Relaxed structures from a DFT study of interstitial N at the Si core of the basal 90° Shockley partial in SiC (P63mc)

They can include metastable forms and reference structures, such as a clean host or a free molecule. Learned potentials proposed many of the starting structures, and made any amorphous part.

The defect in the dipole's cell (C448NSi448, charge -1), relaxed in r2SCAN:
897
Lattice="19.5304 -20.1947 -1.4829 17.7455 20.1947 1.5496 0 0 12.3107" pbc="T T T"
C 7.012 -2.979 -0.081
Si 5.333 -2.253 -0.094
C 19.112 -17.969 0.006
Si 20.904 -17.344 -0.008
C 15.697 -15.42 0.023
C 20.987 -15.45 0.008
Si 17.466 -14.8 0.019
Si 22.777 -14.826 0.007
C 17.502 -12.905 0.028
C 22.816 -12.92 0.027
Si 15.738 -12.274 0.032
Si 21.042 -12.285 0.028
Si 26.389 -12.313 0.046
C 10.429 -10.41 0.028
C 15.737 -10.394 0.041
C 21.053 -10.39 0.04
C 26.399 -10.397 0.05
Si 13.963 -9.778 0.04
Si 19.273 -9.759 0.042
Si 24.62 -9.745 0.044
C 8.647 -7.95 0.005
C 24.617 -7.829 0.05
Si 10.42 -7.357 0.038
Si 6.935 -4.853 -0.03
C 33.755 -2.821 0.041
Si 26.225 -2.059 0.05
C 13.941 -7.899 0.052
C 19.251 -7.862 0.053
C 29.976 -7.83 0.061
Si 15.697 -7.258 0.057
Si 21.023 -7.228 0.052
Si 26.402 -7.173 0.053
C 10.412 -5.508 0.06
C 15.644 -5.374 0.073
C 20.969 -5.338 0.059
C 26.387 -5.254 0.055
C 31.821 -5.325 0.056
Si 12.139 -4.819 0.079
Si 17.393 -4.727 0.07
Si 22.74 -4.688 0.055
Si 28.186 -4.57 0.064
C 12.083 -2.934 0.122
C 17.276 -2.835 0.081
C 22.621 -2.797 0.055
C 28.182 -2.603 0.076
Si 15.481 -2.219 0.102
Si 20.795 -2.185 0.063
Si 31.991 -2.151 0.052
C 15.251 -0.334 0.127
C 20.573 -0.303 0.061
C 32.319 -0.271 0.06
Si 18.769 0.323 0.079
Si 10.32 -2.408 0.153
Si 13.426 0.278 0.183
Si 28.853 0.542 0.168
C 9.896 -0.575 0.45
C 8.308 -0.559 1.103
Si 7.89 -2.392 1.444
C 2.93 -0.317 1.438
Si 4.757 0.293 1.381
C 4.938 2.184 1.443
Si 6.777 2.768 1.444
Si 18.25 -17.332 1.549
C 23.657 -15.471 1.542
Si 7.766 -7.351 1.538
C 7.779 -5.494 1.523
C 4.438 -2.875 1.458
Si 2.714 -2.214 1.47
C 6.82 4.676 1.498
Si 10.43 10.437 1.548
C 15.801 12.307 1.542
C 21.099 12.285 1.538
Si 17.585 12.931 1.537
Si 22.871 12.888 1.537
Si 12.245 12.971 1.543
C 17.647 14.823 1.523
C 22.909 14.764 1.517
Si 14.106 15.481 1.532
Si 19.436 15.452 1.514
C 19.558 17.349 1.488
Si 17.814 17.995 1.501
C 18.332 -15.44 1.555
Si 14.834 -14.775 1.562
Si 20.111 -14.811 1.551
C 14.859 -12.891 1.569
C 20.153 -12.912 1.565
C 25.488 -12.945 1.579
Si 13.092 -12.269 1.569
Si 18.384 -12.282 1.569
Si 23.713 -12.293 1.57
C 13.089 -10.402 1.576
C 18.389 -10.393 1.579
C 23.726 -10.388 1.58
Si 11.313 -9.806 1.571
Si 16.614 -9.764 1.582
Si 21.943 -9.752 1.58
Si 27.292 -9.745 1.591
C 11.302 -7.944 1.578
C 16.588 -7.874 1.594
C 21.929 -7.849 1.589
C 27.298 -7.818 1.592
Si 13.054 -7.298 1.592
Si 18.353 -7.241 1.594
Si 23.709 -7.204 1.589
Si 29.083 -7.169 1.598
C 13.019 -5.424 1.614
C 18.295 -5.354 1.605
C 23.668 -5.307 1.593
C 29.1 -5.239 1.598
Si 9.542 -4.918 1.601
Si 14.752 -4.752 1.617
Si 20.055 -4.712 1.6
Si 30.934 -4.662 1.594
Si 25.45 -4.636 1.593
C 14.65 -2.859 1.641
C 19.933 -2.82 1.603
C 31.023 -2.767 1.591
C 25.355 -2.739 1.591
Si 18.126 -2.201 1.618
Si 34.683 -2.187 1.576
Si 23.494 -2.149 1.591
Si 29.237 -2.034 1.601
C 17.915 -0.316 1.623
C 23.214 -0.276 1.58
C 34.912 -0.294 1.575
C 29.753 -0.202 1.6
Si 21.42 0.339 1.595
Si 36.698 0.332 1.554
Si 31.479 0.381 1.587
Si 26.727 0.528 1.576
C 10.508 2.084 1.645
C 15.934 2.202 1.627
C 21.241 2.231 1.589
C 31.606 2.279 1.578
C 26.436 2.393 1.574
Si 12.302 2.769 1.637
Si 17.698 2.837 1.606
Si 22.982 2.874 1.575
Si 33.371 2.884 1.571
Si 28.165 3.034 1.57
C 12.235 4.671 1.596
C 17.612 4.726 1.587
C 22.916 4.763 1.571
C 28.178 4.887 1.573
Si 8.626 5.287 1.561
Si 14.02 5.331 1.591
Si 19.378 5.365 1.578
Si 24.659 5.437 1.563
Si 29.949 5.456 1.575
C 8.636 7.218 1.555
C 13.991 7.238 1.572
C 19.338 7.258 1.567
C 24.638 7.309 1.565
C 29.955 7.327 1.579
Si 12.204 7.863 1.567
Si 17.558 7.879 1.567
Si 22.866 7.896 1.563
Si 28.179 7.926 1.574
C 12.207 9.775 1.554
C 17.55 9.77 1.555
C 22.854 9.769 1.556
Si 15.777 10.406 1.554
Si 21.088 10.398 1.552
Si 26.396 10.382 1.564
C 9.558 -3.088 1.664
Si 12.867 -2.26 1.669
Si 16.104 0.309 1.653
C 12.575 -0.378 1.75
Si 10.704 0.185 1.887
Si 7.491 0.207 2.753
C 5.619 -0.36 2.89
Si 6.935 -4.853 3.048
C 7.012 -2.979 2.997
Si 5.334 -2.254 2.984
Si 2.074 0.321 2.992
Si 28.834 0.532 3.004
C 7.684 2.105 2.973
C 2.243 2.213 3.009
Si 4.055 2.827 2.993
Si 5.93 5.333 3.039
Si 22.071 15.422 3.049
C 16.907 17.359 3.047
C 19.103 -17.97 3.087
Si 20.9 -17.346 3.071
C 20.984 -15.451 3.087
C 15.69 -15.424 3.099
Si 17.461 -14.802 3.096
Si 22.776 -14.826 3.085
C 17.5 -12.907 3.106
C 22.815 -12.921 3.105
Si 15.736 -12.276 3.109
Si 21.042 -12.285 3.106
Si 26.389 -12.313 3.124
C 10.428 -10.414 3.108
C 15.736 -10.395 3.119
C 21.053 -10.39 3.117
C 26.399 -10.396 3.127
Si 13.962 -9.779 3.119
Si 19.273 -9.759 3.12
Si 24.62 -9.745 3.122
C 8.648 -7.951 3.083
C 13.941 -7.9 3.13
C 19.251 -7.862 3.13
C 24.617 -7.829 3.127
C 29.976 -7.829 3.137
Si 10.42 -7.358 3.116
Si 15.696 -7.258 3.135
Si 21.024 -7.228 3.129
Si 26.402 -7.172 3.13
C 10.412 -5.508 3.138
C 20.969 -5.337 3.136
C 26.387 -5.254 3.131
C 31.82 -5.323 3.133
Si 17.393 -4.726 3.147
Si 22.74 -4.687 3.132
Si 28.185 -4.568 3.133
C 22.62 -2.796 3.13
C 33.751 -2.818 3.117
C 28.18 -2.598 3.133
Si 20.794 -2.184 3.14
Si 31.984 -2.15 3.126
Si 26.222 -2.055 3.131
C 20.565 -0.302 3.135
C 32.289 -0.267 3.13
C 25.817 -0.211 3.11
Si 34.06 0.346 3.115
Si 24.034 0.369 3.118
C 18.599 2.216 3.145
C 34.218 2.24 3.108
C 23.851 2.265 3.114
C 29.009 2.409 3.103
Si 9.543 2.692 3.138
Si 20.353 2.851 3.129
Si 30.766 2.943 3.11
Si 25.551 2.985 3.09
C 9.527 4.626 3.117
C 14.934 4.709 3.133
C 20.272 4.739 3.118
C 30.815 4.822 3.112
C 25.536 4.85 3.098
Si 11.319 5.296 3.127
Si 16.709 5.353 3.124
Si 22.029 5.382 3.11
Si 27.29 5.486 3.1
C 11.31 7.219 3.108
C 16.671 7.251 3.109
C 21.994 7.27 3.104
C 27.29 7.344 3.11
Si 9.53 7.866 3.095
Si 14.885 7.872 3.108
Si 20.219 7.883 3.104
Si 25.515 7.917 3.105
C 9.537 9.786 3.085
C 14.883 9.77 3.095
C 20.206 9.768 3.093
C 25.508 9.778 3.102
Si 13.106 10.414 3.092
Si 18.438 10.403 3.092
Si 23.736 10.388 3.094
C 13.13 12.324 3.083
C 18.458 12.299 3.079
C 23.738 12.261 3.08
Si 14.922 12.942 3.08
Si 20.234 12.918 3.074
C 14.982 14.836 3.071
C 20.29 14.808 3.056
Si 16.782 15.463 3.062
C 15.644 -5.375 3.151
Si 12.139 -4.819 3.157
C 12.083 -2.934 3.2
C 17.276 -2.834 3.159
Si 10.32 -2.408 3.23
Si 15.481 -2.219 3.18
C 15.252 -0.334 3.204
Si 18.765 0.323 3.155
C 13.243 2.17 3.187
Si 15.017 2.818 3.163
Si 13.426 0.278 3.26
C 9.896 -0.575 3.527
C 8.309 -0.559 4.181
C 4.439 -2.876 4.536
Si 7.891 -2.392 4.521
Si 2.715 -2.214 4.548
C 2.934 -0.318 4.518
Si 4.759 0.293 4.46
C 4.939 2.184 4.522
Si 6.777 2.768 4.522
Si 18.235 -17.336 4.627
C 23.657 -15.471 4.62
C 18.325 -15.443 4.633
Si 14.827 -14.779 4.638
Si 20.107 -14.813 4.629
C 14.856 -12.894 4.646
C 20.151 -12.913 4.642
Si 13.089 -12.275 4.648
Si 18.382 -12.283 4.646
Si 23.712 -12.294 4.648
Si 11.313 -9.808 4.649
Si 7.767 -7.351 4.616
C 7.78 -5.495 4.601
C 29.667 -0.219 4.571
Si 36.681 0.332 4.638
Si 31.421 0.38 4.643
Si 26.543 0.593 4.645
C 31.591 2.272 4.644
C 26.385 2.453 4.632
Si 33.359 2.88 4.644
Si 28.136 3.068 4.605
C 6.82 4.676 4.576
C 28.168 4.904 4.634
Si 8.626 5.287 4.638
Si 24.663 5.433 4.647
Si 29.945 5.457 4.647
C 8.636 7.219 4.633
C 13.991 7.238 4.65
C 19.338 7.258 4.645
C 24.641 7.305 4.646
Si 12.204 7.863 4.645
Si 17.558 7.879 4.645
Si 22.868 7.894 4.643
C 12.207 9.775 4.632
C 17.55 9.77 4.633
C 22.855 9.768 4.634
Si 10.43 10.438 4.624
Si 15.776 10.406 4.632
Si 21.088 10.397 4.63
Si 26.396 10.38 4.642
C 15.801 12.308 4.621
C 21.099 12.284 4.616
Si 17.585 12.931 4.616
Si 22.871 12.887 4.615
Si 12.245 12.972 4.621
C 17.647 14.823 4.603
C 22.909 14.764 4.595
Si 14.105 15.482 4.609
Si 19.436 15.452 4.593
C 19.558 17.349 4.568
Si 17.814 17.995 4.582
C 18.012 19.892 4.575
C 25.488 -12.945 4.656
C 13.087 -10.407 4.655
C 18.389 -10.394 4.657
C 23.726 -10.388 4.658
Si 16.613 -9.765 4.659
Si 21.943 -9.752 4.658
Si 27.292 -9.745 4.668
C 11.302 -7.945 4.656
C 16.588 -7.875 4.671
C 21.929 -7.849 4.666
C 27.297 -7.819 4.669
Si 13.054 -7.299 4.67
Si 18.353 -7.241 4.671
Si 23.709 -7.205 4.667
Si 29.082 -7.17 4.673
C 13.019 -5.424 4.691
C 18.295 -5.354 4.683
C 23.667 -5.307 4.67
C 29.098 -5.243 4.671
Si 9.542 -4.918 4.679
Si 14.752 -4.752 4.694
Si 20.055 -4.711 4.677
Si 30.929 -4.664 4.67
Si 25.45 -4.638 4.669
C 9.558 -3.088 4.741
C 14.651 -2.859 4.719
C 19.932 -2.819 4.681
C 31.008 -2.768 4.665
C 25.352 -2.742 4.668
Si 12.867 -2.26 4.747
Si 18.125 -2.2 4.696
Si 34.669 -2.185 4.656
Si 23.486 -2.147 4.668
Si 29.215 -2.059 4.665
C 17.913 -0.315 4.701
C 23.185 -0.274 4.657
C 34.877 -0.291 4.665
Si 16.104 0.309 4.731
Si 21.402 0.339 4.672
C 10.508 2.084 4.723
C 15.934 2.202 4.705
C 21.239 2.232 4.669
Si 12.302 2.769 4.715
Si 17.698 2.837 4.685
Si 22.979 2.88 4.655
C 12.236 4.671 4.674
C 17.612 4.726 4.665
C 22.917 4.766 4.651
Si 14.02 5.331 4.668
Si 19.378 5.365 4.656
C 29.954 7.327 4.655
Si 28.177 7.92 4.654
C 12.576 -0.378 4.828
Si 10.705 0.185 4.964
Si 28.594 0.66 5.714
Si 7.492 0.207 5.831
C 5.621 -0.36 5.968
Si 20.897 -17.347 6.147
Si 6.935 -4.853 6.125
C 7.013 -2.98 6.074
Si 5.334 -2.254 6.062
Si 2.073 0.321 6.068
C 7.685 2.105 6.05
C 2.241 2.213 6.086
C 28.99 2.424 6.119
Si 4.055 2.826 6.07
Si 5.93 5.333 6.117
C 20.291 14.807 6.135
Si 22.071 15.422 6.127
Si 16.779 15.465 6.14
C 16.898 17.363 6.126
C 19.099 -17.971 6.16
C 20.983 -15.452 6.163
C 15.682 -15.426 6.177
Si 17.456 -14.804 6.174
Si 22.775 -14.827 6.162
C 17.498 -12.909 6.183
C 22.814 -12.921 6.182
Si 15.734 -12.278 6.187
Si 21.041 -12.286 6.183
Si 26.389 -12.313 6.201
C 10.429 -10.417 6.185
C 15.736 -10.397 6.196
C 21.052 -10.39 6.194
C 26.399 -10.397 6.204
Si 13.962 -9.78 6.196
Si 19.273 -9.759 6.197
Si 24.62 -9.745 6.199
C 8.648 -7.952 6.161
C 13.941 -7.9 6.207
C 19.251 -7.862 6.208
C 24.616 -7.83 6.205
C 29.974 -7.829 6.215
Si 10.421 -7.358 6.194
Si 15.697 -7.259 6.212
Si 21.024 -7.228 6.207
Si 26.401 -7.175 6.207
C 10.412 -5.508 6.216
C 15.644 -5.375 6.229
C 20.969 -5.337 6.214
C 26.387 -5.257 6.207
C 31.814 -5.324 6.21
Si 12.139 -4.819 6.234
Si 17.393 -4.726 6.225
Si 22.74 -4.688 6.21
Si 28.187 -4.576 6.209
C 17.276 -2.834 6.237
C 22.618 -2.796 6.209
C 33.729 -2.808 6.196
C 28.187 -2.616 6.217
Si 20.792 -2.183 6.218
Si 31.949 -2.152 6.211
Si 26.227 -2.057 6.201
C 20.56 -0.301 6.218
C 32.177 -0.259 6.225
C 25.759 -0.2 6.177
Si 18.762 0.323 6.236
Si 34.002 0.347 6.201
Si 23.996 0.377 6.194
C 18.599 2.216 6.224
C 34.193 2.238 6.188
C 23.846 2.27 6.198
Si 9.544 2.692 6.215
Si 15.017 2.818 6.241
Si 20.352 2.852 6.209
Si 30.75 2.942 6.166
Si 25.554 2.979 6.191
C 9.527 4.626 6.194
C 14.934 4.709 6.211
C 20.272 4.739 6.197
C 25.539 4.84 6.194
C 30.807 4.818 6.184
Si 11.319 5.296 6.205
Si 16.709 5.353 6.202
Si 22.03 5.382 6.191
Si 27.3 5.457 6.195
C 11.31 7.219 6.186
C 16.67 7.251 6.186
C 21.994 7.269 6.183
C 27.295 7.323 6.196
Si 9.53 7.866 6.172
Si 14.884 7.872 6.186
Si 20.219 7.883 6.182
Si 25.52 7.909 6.187
C 9.537 9.787 6.163
C 14.882 9.77 6.173
C 20.207 9.768 6.171
C 25.511 9.773 6.181
Si 13.105 10.415 6.169
Si 18.438 10.403 6.17
Si 23.738 10.385 6.172
C 13.129 12.324 6.161
C 18.458 12.299 6.157
C 23.739 12.259 6.158
Si 14.92 12.944 6.159
Si 20.234 12.918 6.152
C 14.978 14.839 6.15
C 12.083 -2.934 6.277
Si 10.32 -2.408 6.308
Si 15.481 -2.218 6.258
C 15.252 -0.334 6.282
Si 13.426 0.278 6.338
C 13.243 2.17 6.264
C 9.897 -0.575 6.605
C 8.309 -0.559 7.259
N 28.189 0.071 7.269
Si 4.759 0.293 7.536
C 4.439 -2.876 7.613
Si 7.891 -2.392 7.599
Si 2.715 -2.214 7.625
C 2.934 -0.318 7.593
C 4.939 2.184 7.599
Si 6.777 2.768 7.6
C 19.556 17.349 7.645
C 18.009 19.891 7.649
Si 18.236 -17.336 7.7
C 23.657 -15.471 7.696
C 18.326 -15.442 7.709
Si 14.828 -14.781 7.721
Si 20.108 -14.813 7.705
C 14.856 -12.896 7.725
C 20.151 -12.913 7.719
C 25.488 -12.945 7.734
Si 13.089 -12.277 7.725
Si 18.382 -12.283 7.723
Si 23.712 -12.294 7.725
C 13.088 -10.407 7.731
C 18.389 -10.394 7.734
C 23.725 -10.389 7.735
Si 11.313 -9.808 7.726
Si 16.613 -9.765 7.736
Si 21.943 -9.753 7.735
Si 27.291 -9.746 7.746
C 11.302 -7.945 7.733
C 16.589 -7.874 7.748
C 21.929 -7.849 7.744
C 27.296 -7.822 7.747
Si 7.767 -7.352 7.694
Si 13.054 -7.299 7.747
Si 18.353 -7.241 7.749
Si 23.708 -7.206 7.744
C 7.78 -5.495 7.678
C 23.667 -5.308 7.748
Si 25.451 -4.642 7.745
C 25.354 -2.743 7.741
Si 34.664 -2.186 7.73
Si 23.484 -2.15 7.747
C 23.187 -0.276 7.742
C 34.869 -0.293 7.724
Si 36.675 0.332 7.706
Si 26.557 0.5 7.688
C 21.239 2.232 7.749
C 31.55 2.288 7.725
C 26.418 2.361 7.723
Si 22.979 2.879 7.74
Si 28.168 2.949 7.722
Si 33.337 2.879 7.723
C 6.82 4.676 7.653
C 17.612 4.726 7.743
C 22.916 4.765 7.732
C 28.18 4.826 7.729
Si 8.626 5.287 7.716
Si 14.02 5.331 7.746
Si 19.378 5.365 7.735
Si 24.662 5.432 7.731
Si 29.942 5.434 7.731
C 8.636 7.219 7.71
C 13.991 7.238 7.727
C 19.338 7.258 7.723
C 24.64 7.303 7.726
C 29.952 7.311 7.735
Si 12.204 7.864 7.723
Si 17.558 7.879 7.723
Si 22.868 7.894 7.721
Si 28.18 7.917 7.733
C 12.206 9.775 7.709
C 17.55 9.77 7.711
C 22.856 9.767 7.712
Si 10.429 10.438 7.702
Si 15.776 10.407 7.709
Si 21.089 10.396 7.708
Si 26.398 10.378 7.72
C 15.801 12.308 7.698
C 21.1 12.283 7.693
Si 17.584 12.932 7.693
Si 22.872 12.886 7.693
Si 12.242 12.972 7.698
C 17.646 14.824 7.68
C 22.909 14.763 7.673
Si 14.096 15.487 7.687
Si 19.436 15.452 7.67
Si 17.811 17.995 7.659
Si 29.08 -7.172 7.753
C 13.019 -5.424 7.769
C 18.295 -5.354 7.76
C 29.093 -5.244 7.756
Si 9.543 -4.918 7.756
Si 14.752 -4.752 7.772
Si 20.055 -4.711 7.755
Si 30.926 -4.669 7.751
C 9.558 -3.088 7.819
C 14.651 -2.859 7.797
C 19.932 -2.819 7.76
C 30.998 -2.777 7.755
Si 12.867 -2.26 7.825
Si 18.125 -2.2 7.774
Si 29.185 -2.107 7.812
C 17.913 -0.315 7.782
Si 16.103 0.309 7.809
Si 21.402 0.338 7.756
Si 31.284 0.411 7.752
C 10.508 2.084 7.8
C 15.934 2.202 7.783
Si 12.302 2.769 7.793
Si 17.698 2.837 7.763
C 12.235 4.671 7.752
C 12.576 -0.378 7.905
C 29.427 -0.252 8.038
Si 10.705 0.185 8.042
Si 7.492 0.207 8.908
C 5.621 -0.36 9.045
Si 5.334 -2.254 9.139
Si 2.073 0.321 9.141
C 7.685 2.105 9.128
Si 4.054 2.826 9.146
C 19.103 -17.97 9.234
Si 20.9 -17.345 9.222
C 20.984 -15.451 9.24
Si 22.776 -14.826 9.239
C 8.648 -7.951 9.238
Si 6.935 -4.853 9.203
C 7.012 -2.979 9.151
C 25.832 -0.222 9.243
C 2.241 2.213 9.161
Si 5.93 5.333 9.194
Si 9.53 7.866 9.25
C 9.537 9.786 9.241
C 20.207 9.768 9.249
Si 13.105 10.415 9.247
Si 18.438 10.403 9.247
Si 23.739 10.384 9.25
C 13.128 12.324 9.238
C 18.458 12.299 9.234
C 23.74 12.259 9.236
Si 14.919 12.945 9.235
Si 20.234 12.918 9.229
C 14.976 14.841 9.226
C 20.291 14.807 9.211
Si 22.071 15.422 9.204
Si 16.778 15.466 9.217
C 16.894 17.364 9.201
C 15.692 -15.423 9.257
Si 17.463 -14.801 9.252
C 17.501 -12.907 9.261
C 22.815 -12.921 9.26
Si 15.736 -12.276 9.264
Si 21.042 -12.285 9.26
Si 26.389 -12.313 9.279
C 10.429 -10.416 9.261
C 15.737 -10.395 9.273
C 21.053 -10.39 9.272
C 26.399 -10.397 9.282
Si 13.963 -9.78 9.272
Si 19.273 -9.759 9.274
Si 24.619 -9.747 9.277
C 13.941 -7.9 9.284
C 19.251 -7.863 9.285
C 24.614 -7.832 9.283
C 29.974 -7.83 9.293
Si 10.421 -7.357 9.271
Si 15.697 -7.259 9.289
Si 21.023 -7.228 9.285
Si 26.398 -7.179 9.285
C 10.412 -5.508 9.293
C 15.644 -5.375 9.306
C 20.969 -5.338 9.292
C 26.381 -5.265 9.287
C 31.817 -5.327 9.289
Si 12.139 -4.819 9.312
Si 17.393 -4.727 9.303
Si 22.74 -4.689 9.288
Si 28.177 -4.588 9.307
C 17.276 -2.835 9.315
C 22.62 -2.797 9.288
C 33.735 -2.811 9.274
C 28.16 -2.639 9.333
Si 15.481 -2.219 9.335
Si 20.793 -2.185 9.297
Si 31.959 -2.154 9.282
Si 26.224 -2.08 9.285
C 20.564 -0.303 9.3
C 32.189 -0.261 9.265
Si 18.764 0.323 9.315
Si 34.007 0.346 9.254
Si 24.037 0.368 9.269
C 13.242 2.17 9.342
C 18.6 2.216 9.303
C 34.193 2.238 9.258
C 23.863 2.262 9.273
C 29.001 2.369 9.301
Si 9.544 2.692 9.293
Si 15.017 2.817 9.319
Si 20.353 2.851 9.289
Si 30.756 2.935 9.284
Si 25.576 2.959 9.268
C 9.527 4.626 9.272
C 14.933 4.709 9.289
C 20.272 4.739 9.275
C 25.545 4.826 9.265
C 30.808 4.812 9.276
Si 11.319 5.296 9.283
Si 16.708 5.353 9.28
Si 22.029 5.381 9.27
Si 27.305 5.45 9.265
C 11.31 7.219 9.263
C 16.67 7.251 9.264
C 21.993 7.269 9.261
C 27.296 7.318 9.267
Si 14.884 7.872 9.263
Si 20.219 7.883 9.26
Si 25.521 7.908 9.263
C 14.882 9.77 9.25
C 25.512 9.772 9.259
C 12.083 -2.934 9.355
Si 10.32 -2.408 9.386
C 15.251 -0.334 9.36
Si 13.426 0.278 9.416
Si 28.851 0.529 9.645
C 9.896 -0.575 9.683
C 8.309 -0.559 10.337
Si 4.759 0.293 10.613
C 4.439 -2.875 10.69
Si 7.891 -2.392 10.677
Si 2.715 -2.214 10.701
C 2.933 -0.318 10.669
C 4.938 2.184 10.676
Si 6.777 2.768 10.677
C 6.82 4.676 10.731
C 22.909 14.764 10.75
Si 19.436 15.452 10.747
C 19.557 17.349 10.721
Si 17.812 17.995 10.733
C 18.009 19.891 10.718
Si 18.251 -17.331 10.781
C 23.657 -15.471 10.774
C 18.333 -15.439 10.788
Si 14.837 -14.773 10.798
Si 20.112 -14.811 10.783
C 14.86 -12.889 10.803
C 20.153 -12.911 10.797
C 25.488 -12.945 10.811
Si 13.092 -12.271 10.803
Si 18.384 -12.282 10.801
Si 23.712 -12.294 10.803
C 13.089 -10.403 10.809
C 18.389 -10.393 10.812
C 23.725 -10.389 10.814
Si 11.313 -9.806 10.803
Si 16.614 -9.764 10.814
Si 21.943 -9.753 10.813
Si 27.291 -9.746 10.824
C 11.302 -7.944 10.81
C 16.588 -7.874 10.826
C 21.928 -7.85 10.822
C 27.297 -7.821 10.825
Si 7.767 -7.351 10.771
Si 13.054 -7.298 10.824
Si 18.353 -7.242 10.826
Si 23.708 -7.207 10.822
Si 29.082 -7.173 10.833
C 7.78 -5.494 10.756
C 13.019 -5.424 10.847
C 18.295 -5.354 10.838
C 23.666 -5.31 10.827
C 29.099 -5.247 10.837
Si 9.543 -4.918 10.834
Si 14.753 -4.752 10.85
Si 20.055 -4.712 10.833
Si 30.931 -4.667 10.829
Si 25.448 -4.642 10.826
C 19.933 -2.82 10.838
C 31.016 -2.773 10.829
C 25.351 -2.747 10.823
Si 23.492 -2.152 10.826
Si 34.673 -2.186 10.805
C 23.217 -0.276 10.813
C 34.882 -0.291 10.786
Si 21.42 0.339 10.829
Si 36.683 0.332 10.775
Si 26.679 0.532 10.764
C 21.246 2.231 10.825
C 31.598 2.273 10.819
C 26.431 2.391 10.809
Si 17.698 2.837 10.841
Si 22.989 2.873 10.816
Si 33.363 2.881 10.807
Si 28.165 3.026 10.831
C 12.235 4.671 10.829
C 17.611 4.726 10.82
C 22.919 4.761 10.807
C 28.18 4.875 10.813
Si 8.626 5.287 10.794
Si 14.019 5.331 10.824
Si 19.377 5.365 10.812
Si 24.666 5.425 10.805
Si 29.949 5.451 10.814
C 8.636 7.218 10.788
C 13.991 7.238 10.805
C 19.337 7.258 10.8
C 24.642 7.299 10.801
C 29.955 7.322 10.814
Si 12.204 7.863 10.8
Si 17.558 7.879 10.8
Si 22.869 7.893 10.798
Si 28.179 7.918 10.808
C 12.207 9.775 10.787
C 17.55 9.77 10.788
C 22.856 9.766 10.789
Si 10.43 10.437 10.78
Si 15.776 10.406 10.786
Si 21.089 10.396 10.785
Si 26.398 10.38 10.797
C 15.801 12.308 10.775
C 21.1 12.283 10.771
Si 17.584 12.931 10.77
Si 22.872 12.887 10.77
Si 12.243 12.97 10.776
C 17.646 14.824 10.756
Si 14.098 15.485 10.765
C 9.558 -3.088 10.897
C 14.65 -2.859 10.874
Si 12.867 -2.26 10.902
Si 18.126 -2.201 10.852
Si 29.227 -2.057 10.874
C 17.914 -0.316 10.859
Si 16.104 0.308 10.887
Si 31.457 0.376 10.868
C 10.508 2.084 10.878
C 15.934 2.202 10.86
Si 12.302 2.769 10.87
C 12.575 -0.378 10.983
C 29.731 -0.225 11.017
Si 10.704 0.185 11.12
Si 7.491 0.207 11.986
C 5.619 -0.359 12.123
Si 2.073 0.321 12.219
C 7.684 2.105 12.205
C 2.242 2.213 12.238
Si 4.055 2.827 12.224
C 25.848 -0.22 12.335
Si 34.076 0.346 12.347
C 34.221 2.24 12.341
Si 25.575 2.956 12.349
C 9.527 4.626 12.35
C 25.544 4.83 12.343
Si 5.93 5.333 12.272
Si 22.029 5.381 12.344
Si 27.297 5.47 12.346
C 11.31 7.219 12.341
C 16.67 7.251 12.342
C 21.993 7.269 12.337
C 27.292 7.333 12.346
Si 9.53 7.865 12.328
Si 14.884 7.872 12.341
Si 20.219 7.883 12.336
Si 25.518 7.915 12.339
C 9.537 9.786 12.319
C 14.883 9.77 12.328
C 20.207 9.768 12.326
C 25.51 9.776 12.335
Si 13.105 10.414 12.325
Si 18.438 10.403 12.324
Si 23.737 10.387 12.327
C 13.129 12.323 12.316
C 18.458 12.299 12.311
C 23.739 12.26 12.313
Si 14.921 12.943 12.312
Si 20.234 12.918 12.306
C 14.98 14.837 12.302
C 20.29 14.807 12.289
Si 22.071 15.422 12.281
Si 16.78 15.465 12.294
C 16.901 17.362 12.278
Si 24.061 0.361 12.35
C 13.242 2.17 12.42
C 18.6 2.215 12.378
C 23.865 2.258 12.352
C 29.027 2.416 12.362
Si 9.543 2.692 12.37
Si 15.017 2.817 12.397
Si 20.354 2.851 12.363
Si 30.775 2.947 12.355
C 14.933 4.709 12.366
C 20.272 4.738 12.351
C 30.821 4.826 12.35
Si 11.319 5.296 12.36
Si 16.708 5.353 12.357
C 18.01 19.892 13.796
